MoPt2Cu in #123 was studied in HSE12s, where its electronic density of states near the Fermi level (within about 0.2 eV) equals 0.418 states/eV per atom, its Fermi-surface average of v_F equals 6.591 10⁵ m/s, its G_VRH equals 115.6 GPa, its E_VRH equals 297.4 GPa, its C11 equals 452.0 GPa and its C12 equals 93.40 GPa.

SnPb4SeTe4 in #12 was studied in optB88-vdW (remark: doubtful), where its electron band mass equals 0.13 m_0.

MgZn3S2Te2 in #5 was studied in PBEsol, where its electron band mass equals 0.14 m_0.

Within r2SCAN, NbVF6 in #139 is found to have a bulk modulus K of 89 GPa.